[r2SCAN+rVV10] TiN(111), with a full layer of F in the places of the next N, (cyclopentadienyl)tris(dimethylamido)hafnium adsorbed, 0.93 nm² cell (remark: not checked against measurements): adsorption energy for molecular (undissociated) adsorption, negative if favourable = -0.74 eV
[ωB97M-V//r2SCAN+rVV10] amorphous HfO2 surface bearing 6.7 OH groups per nm², ZrCl4 adsorbed on a full inhibitor layer of butanethiol (bound by BuSH + OH* → C4H9S* + H2O; 3.3 per nm²), less one molecule per cell,, 1.19 nm² periodic slab model (remark: not checked against measurements; one patch of a glass that a learned potential made): adsorption energy for molecular (undissociated) adsorption, negative if favourable = -1.82 eV
[rev-vdW-DF2//r2SCAN+rVV10] bare Ru(0001), bis(diethylamino)silane adsorbed on a full inhibitor layer of butanethiol (bound by BuSH → C4H9S* + ½ H2; 5.7 per nm²), less one molecule per cell,, 1.57 nm² cell (remark: not checked against measurements): adsorption energy for molecular (undissociated) adsorption, negative if favourable = -0.59 eV
[ωB97M-V//r2SCAN+rVV10] NH2-functionalized α-cristobalite SiO2(101) (4.9 groups nm⁻²), methoxo(methyl)bis(methylcyclopentadienyl)hafnium adsorbed, 1.63 nm² periodic slab model (remark: not checked against measurements; the slab has a lower form; the surface is metastable, as it has a lower form): adsorption energy for molecular (undissociated) adsorption, negative if favourable = -1.05 eV
[optB88-vdW//r2SCAN+rVV10] W(110)-(2×1)-O (0.5 ML, threefold hollow sites), HfCl4 adsorbed on a full inhibitor layer of butanethiol (bound by BuSH → C4H9S* + ½ H2; 5.3 per nm²), 1.70 nm² periodic slab model (remark: not checked against measurements): adsorption energy for molecular (undissociated) adsorption, negative if favourable = -0.51 eV